First-principles data

The band of the rock of NH2 bonded to Al (mixed with the wag of NH2 bonded to Al; the lower in wavenumber of 2 such; 4 modes per cell) at the reacting site after the step N-H* + HfCl4 → N-HfCl3* + HCl on (NH₂ + H)/AlN(101̄0) at full coverage (one NH₂ atop each surface Al, one H atop each surface N) (A_cell = 0.9 nm²) was studied in r2SCAN+rVV10 (remark: noisy force constants; the product may have lower forms; less sure, as it couples to atoms that were held), where its contribution of the assigned motion to the band equals 62 %.